[HSE06@PBE] orthorhombic tridymite (SiO₂) (#20), (110) surface, 13.2 Å thick layer: electron affinity = 4.36 eV [experiment: SiO2 (phase not stated): electron affinity = 0.9 eV]
[SevenNet-0 (machine-learned potential)] Hf4Ni4Pb3Si (P-43m): energy of formation = -0.39 eV per atom
[WC] In₂PAs (#156), (112̄0) surface, 4.3 Å thick layer: electron affinity = 3.46 eV
[TPSS] HfSiC₂ (#8), Al_Si center (site 1 of 4), site fraction 1/12 (remark: doubtful: it includes the strain energy of another functional's geometry): substitution energy = 0.49 eV
[MACE-MPA-0 (machine-learned potential)] AlBN2 (Pmc21): energy of formation = -1.10 eV per atom
[PBE] BaCaF₄ (barium calcium fluoride) (#166), Lu_Ba center, site fraction 1/4: net spin moment of the cell = 1 μB, largest spin moment on one atom = 0.079 μB
[PBE] monoclinic Ag₂CO₃, (001) surface, 5.0 Å thick layer: surface energy = 0.29 J/m²
[PBEsol] GeSc₂SeS₃ (#44): energy of formation = -1.36 eV per atom
[PBEsol] intermetallic Pd₃Ni (#15), (001) surface, 4.4 Å thick layer: density of states within about 0.2 eV of the Fermi level = 1.638 states/eV per atom, spin polarisation near the Fermi level = -71.20 %, largest spin moment on one atom = 1.061 μB
[HSE06@PBE] BaHgO₂ (barium mercury oxide) (#166), (112̄0) surface, 8.4 Å thick layer: calculated smallest direct gap = 3.956 eV
[PBEsol] InGaAl₂N₄ (indium gallium aluminum nitride) (#111), In_Al⁰ center, 32-atom host supercell: mean outward shift of the defect site's first shell of neighbours = 0.209 Å, largest shift of a host atom = 0.209 Å
[PET-OMat-S (machine-learned potential)] intermetallic Ru₅Ni (#31), (100) surface, 5.4 Å thick layer: surface energy = 2.96 J/m²
[PBE] PbSnSe₂ (lead tin selenide) (#166), Sb_Sn center, site fraction 1/7 (remark: doubtful): substitution energy = 0.61 eV
[PBEsol] CdHgS₂ (cadmium mercury sulfide) (#31), (100) surface, 8.3 Å thick layer: ionization potential = 5.91 eV
[LDA] Zr₃Si₂ (zirconium silicide) (#127), (100) surface, 3.6 Å thick layer: density of states within about 0.2 eV of the Fermi level = 1.242 states/eV per atom
[r²SCAN] matlockite-type SrFBr (#129), (100) surface, 6.3 Å thick layer: surface energy = 0.58 J/m²